| crystal | symmetry | case | method | remark | result |
|---|---|---|---|---|---|
| intermetallic Ta7Ru | Im-3m | - | HSE12s | - | isotropic Poisson ratio (VRH) 0.394; vL (polycrystal) 4.169 km/s; transverse elastic wave velocity in the polycrystal 1.742 km/s; Debye characteristic temperature from elastic data 226.7 K |
| sodium aluminum hydride (Na2AlH5) | P4/mmm | - | N12 | - | heat of formation 0.01 eV/atom |
| Nb2TaVSi4Sb4 | I4mm | - | r2SCAN | - | heat of formation -0.37 eV/atom |
| Zr3TiSb2As2 | P-3m1 | P3m1 order with 5% unlike pairs | BLYP | doubtful: a label or description may not fit the structure that was computed | D(E) averaged from about 0.4 eV below to about 0.4 eV above EF 0.419 states/eV per atom |
| ordered Ba0.5Sr0.5HfO3 | Fm-3m | - | SevenNet-l3i5 (machine-learned potential) | - | mean atomic volume 14.5 Å3/atom |
| CdHg3MgTe5 | R3m | at 6 GPa | HSE06 | - | calculated energy band gap 0.88 eV |
| Ga5N3PAs | R3m | - | PET-MAD-S 1.6 (machine-learned potential) | - | mean atomic volume 14.9 Å3/atom |
| scandium cobalt germanide (Sc5Co4Ge) | P4/mmm | - | r2SCAN | - | mean atomic volume 16.2 Å3/atom |
| intermetallic Rh4CuZnGa2 | I4mm | - | SOGGA | doubtful: it includes the strain energy of another functional's geometry | heat of formation -0.49 eV/atom |
| B2 NiMn | - | under biaxial strain of -0.5% in the (001) plane | r2SCAN | - | net spin moment 2.42 Bohr magnetons per atom |
| silver manganese oxide (AgMnO2) | P-1 | - | HSE06 | - | max. atomic spin moment ms 3.281 μB |
| ordered Cd0.25Hg0.25Zn0.5S0.75Se0.25 | Cm | - | HSE06 | - | calculated direct gap Eg,dir 1.785 eV; direction-averaged hole mass mh (harmonic mean) 0.357 mₑ |
| potassium zirconium chloride (KZrCl3) | P63/mmc | keeping the KTiCl3 lattice | r2SCAN | doubtful | D(E) averaged from about 0.2 eV below to about 0.2 eV above EF 0.430 states/eV per atom |
| intermetallic Ti6CoAu | I4/mmm | - | PBEsol | - | incompressibility 142 GPa |
| RuCoNi | P3m1 | - | PBEsol | - | lattice parameter a 2.587 angstrom; c-axis length 12.04 angstrom; density 10.41 g/cc; mean NN distance 2.475 angstrom |
| intermetallic Hg4AgAl3 | P4/mmm | - | vdW-DF3-opt1 | - | heat of formation 0.13 eV/atom |